First-principles data

## tetragonal Ir₈Rh (100) (I4/mmm), d_slab = 16.2 Å
PBEsol results
work function: 5.04 eV

## tetragonal SrCuPtGe₂ (100) (I4̄m2), d_slab = 6.4 Å
HISS results
work function: 3.73 eV

## rhombohedral Ti₃W₃Al₂ (101̄0) (R32), d_slab = 6.1 Å
r2SCAN results
work function: 4.01 eV

## CaLa₄Au₅, film, in (110) orientation,, around 10 Å thick, {110} surface in the parent cubic setting, substitutional Li on the outermost Ca sites
HSE06 results
remark: doubtful: this k-mesh is coarse for a metal
work function: 2.83 eV

## tetragonal AgIn₈ (100) (I4/mmm), d_slab = 19.6 Å
LDA results
work function: 4.11 eV

## orthorhombic dicobalt germanide (100) (Pnma), d_slab = 9.9 Å
r2SCAN results
work function: 4.56 eV

## Y5P4Sb (R-3m), (11-20) surface, 8.0 Å film
r2SCAN+SOC results
work function: 3.78 eV

## tetragonal Zr₂Ni₂Sb (100) (P4/mbm), d_slab = 10.2 Å
HSE06 results
work function: 3.44 eV

## MgCu₃Zn₂, film, in (101̄0) orientation,, thickness: approx. 11 Å
SG4 results
work function: 4.18 eV

## tetragonal Mo₄Cr₅ (110) (I4/mmm), d_slab = 6.3 Å
LDA results
work function: 4.67 eV

## orthorhombic AlGeTe₃ (Cmc2₁), isolated sheet, 2 ML
LDA results
work function: 5.09 eV

## tetragonal Ta₆VFe (100) (I4/mmm), d_slab = 4.5 Å
r2SCAN results
work function: 4.60 eV